First-principles data

1. the aqueous cleavage of the Hf-N bond of Hf(OH)3-NH2 (a cluster model of the oxidised surface of a nitride of Hf) by HF with H3O⁺, 3 further explicit waters, etchant at 1 mol/L, its parts already together, a path on which the metal first binds the new group: ωB97M-V/SMD//B3LYP-D4 (remark: this method missed its lab check; includes the metal's uptake of water; the metal may hold too few waters) Gibbs energy of the reactant complex relative to the separated reactants (25 °C) -181.6 kJ/mol, Gibbs energy of the first transition state relative to the separated reactants (Hf-F forms, 25 °C) -142.6 kJ/mol, Gibbs energy of the intermediate relative to the separated reactants (with the bond whole and a new group other than water on the metal, 25 °C) -214.9 kJ/mol, Gibbs energy of the second transition state relative to the separated reactants (Hf-N breaks, 25 °C) -157.8 kJ/mol, Gibbs energy of the product complex relative to the separated reactants (25 °C) -226.2 kJ/mol
2. bare, unpassivated (110) RuAl, Al atom (bonded to O and 2 C, and to 2 Ru of the surface) of intact adsorbed AlMe2(OiPr), adsorbed at an areal density of 1.00/nm²: r2SCAN on r2SCAN+rVV10 geometries (remark: at best metastable, as a reacted form is lower) Bader charge of Al (ground state) 2.18 e, Bader charge of Al (with the core hole, counting its charge) 1.66 e, adsorbate's gain of Bader electrons with the core hole (which overstates the charge transfer) 1.27
3. TiO2 in the rutile structure, C2/c phase, (111) film under 25% of the coherent epitaxial strain for WO2: r2SCAN+rVV10 (remark: not checked against measurements) mean bond length of Ti 1.954 Å, shortest bond of Ti 1.879 Å, effective coordination number of Ti 5.8, largest displacement of Ti from its ideal site 0.12 Å, largest displacement of O from its ideal site 0.01 Å
4. a-SiO2 (1 OH per 6 Si, Si36O75H6 supercell), reaction Si-OH + HF → Si-F + H2O of one molecule with one Si-OH bond, attack at Si with 4 O nearest neighbors, breaking a typical 1.61 Å bond to O, which has 1 H and 1 Si as neighbors and a bond angle of 127°: r2SCAN on r2SCAN+rVV10 geometries (remark: barely checked against measurements; the glass is a bond-switching model; probably about 0.2 eV too low, to judge by coupled cluster on molecules; the highest of 2 saddles) transition-state energy (relative to the free gas and the empty glass) 0.74 eV, activation barrier (from the molecule's lowest state beside the bond) 1.15 eV
5. 4H-SiC(0001) surface with all other sites capped by H, band of the Si-H stretch of SiH bonded to three C (one mode per cell) at the reacting site before the step Cl* + H* → HCl(g) (at two neighbouring top atoms (Si-Cl and Si-H)), 1.0 nm² supercell: r2SCAN+rVV10 mean length of the stretching bonds 1.487 Å, Cartesian force constant between the bond's two atoms (along the bond) 16.0 eV/Å²
6. non-crystalline SiO2 with 4.1 surface OH groups per square nanometer, dimethylbis(methylcyclopentadienyl)hafnium adsorbed on a full inhibitor layer of acetic acid (bound by AcOH + OH* → C2H3O2* + H2O; 3.4 per nm²), 1.45 nm² periodic slab, gas held at 10 Pa: transition-state theory on rev-vdW-DF2//r2SCAN+rVV10 (remark: not checked against measurements; one patch of a glass that a learned potential made; the slab has a lower form; with estimated vibrations) log10 of the equilibrium fractional coverage by the intact molecule, ignoring reactions (250 °C) -7.7
7. otherwise clean Si(111)-2×2 with adatoms, reaction H* + H* → H2(g) (recombinative desorption) at an adatom and the nearest rest atom (Ge-H and Ge-H), 1.54 nm² cell: rev-vdW-DF2//r2SCAN+rVV10 (remark: not checked against measurements) reaction energy (to the separated products) 0.51 eV, reaction energy (to the adsorbed products, before desorption) 1.03 eV
8. dmap adsorbed on Ni-terminated δ-Ni2Si(100) (axes b < a < c), dmap: 1-dimethylamino-2-propoxide: RPBE//rev-vdW-DF2 (remark: the same calculation in rev-vdW-DF2 missed its lab check) formation energy (against CH4(g), H2O(g), NH3(g) and H2(g)) 5.24 eV
9. amorphous indium gallium zinc oxide with an atomic ratio of In:Ga:Zn = 1:3:6, Zn atom (bonded to 4 O; 2.97 Å from the defect) at interstitial H (charge -1; as H on metal; nearest metals Zn at 1.6 Å, Zn at 1.7 Å, Zn at 2.7 Å, Zn at 3.0 Å and Zn at 3.0 Å): LAK on r2SCAN geometries (remark: such values missed their lab check; a learned potential made the glass; usually not the lowest form at this charge) quadrupole coupling C_Q of ⁶⁷Zn 33.9 MHz
10. β-Si3N4, As-on-N substitution (As(N)), N site with 3 Si ligands, mean bond length 1.74 Å, net spin moment 0 μB when the charge is 0 and 1 μB when it is -1: hybrid DFT (HSE06) (remark: one charge is never the lowest (negative U); from an extrapolated curve; such barriers missed their lab check, and real ones can be far lower) classical capture barrier from the configuration-coordinate curves (electron capture at charge 0) 0.19 eV, Marcus capture barrier (electron capture at charge 0) 0.21 eV, Marcus capture barrier (hole capture at charge -1) 1.83 eV
11. TaMo2B2 (P4/mbm), r2SCAN structure: r2SCAN + Boltzmann transport with a constant relaxation time (remark: this method missed its lab check on Hall coefficients for a constant mean free path) ordinary weak-field Hall coefficient at 295 K (negative if electron-like) (field along a) -2.76 ×10⁻¹⁰ m³/C, ordinary weak-field Hall coefficient at 295 K (negative if electron-like) (field along c) -3.84 ×10⁻¹⁰ m³/C, ordinary weak-field Hall coefficient at 295 K (negative if electron-like) (averaged over directions) -3.12 ×10⁻¹⁰ m³/C
12. O at an interstitial site in amorphous In-Zn oxide (In:Zn = 1:3 at. ratio), site where the 0 charge state forms a peroxide anion, one O coordinated to three Zn at 1.98, 2.04 and 2.42 Å, the other to two Zn at 1.98 and 2.04 Å: HISS (remark: a learned potential made the glass; not checked against measurements, and a related check on crystals missed; a single hole may be bound too weakly; one site in one model) transition level below conduction band (0/-1) -0.31 eV, transition level below conduction band (-1/-2) 1.83 eV, transition level above valence band (0/-1) 3.26 eV, transition level above valence band (-1/-2) 1.11 eV
13. corundum-type Ga2O3, Al-on-Ga substitution (Al(Ga)), uncharged defects, concentration 1×10^20 cm^-3: HSE06 (partly with r2SCAN force constants) + T-matrix and Boltzmann transport (remark: the same calculation in r2SCAN missed its lab check) mean phonon-defect scattering rate (1.5 THz) 0.12 ns⁻¹, mean phonon-defect scattering rate (2 THz) 0.42 ns⁻¹, mean phonon-defect scattering rate (3 THz) 2.9 ns⁻¹, mean phonon-defect scattering rate (4 THz) 15 ns⁻¹, mean phonon-defect scattering rate (6 THz) 47 ns⁻¹, mean phonon-defect scattering rate (8 THz) 52 ns⁻¹
14. reaction Ru(cymene)* + O* → Ru(cyclo[C(CH(CH2)(CH3))CHCHC(CH3)CHCH])* + OH* on Ru(10-15), cymene: p-cymene: rev-vdW-DF2 (remark: this method missed its lab check) activation barrier from the separately adsorbed reactants 1.54 eV
15. conversion of surface-bound TiCpCl3 and AlCl3 to surface-bound TiCpCl2 and AlCl4 on the aluminum-terminated (110) face of γ-phase TiAl: harmonic transition-state theory on r2SCAN+rVV10//rev-vdW-DF2 (remark: the same calculation in rev-vdW-DF2 missed its lab check on barriers; the energy of spin polarization is rev-vdW-DF2's; DFT didn't follow the whole path; the slab's lower magnetic state isn't used; further bonds break past the saddle) log10 of the forward rate constant in s⁻¹ (200 °C, per site at unit coverages) 9.2, log10 of the forward rate constant in s⁻¹ (300 °C, per site at unit coverages) 9.5, log10 of the forward rate constant in s⁻¹ (400 °C, per site at unit coverages) 9.7, log10 of the backward rate constant in s⁻¹ (300 °C, per site at unit coverages) 5.1
16. pair of neutral Ni and Rb atoms in vacuum, lowest-lying electronic state obtained: scalar-relativistic r2SCAN highest occupied orbital energy (0.6 Å apart) -2.45 eV, highest occupied orbital energy (0.7 Å apart) -2.69 eV, highest occupied orbital energy (0.8 Å apart) -2.69 eV, highest occupied orbital energy (0.9 Å apart) -2.83 eV, highest occupied orbital energy (1 Å apart) -2.96 eV, highest occupied orbital energy (1.1 Å apart) -3.02 eV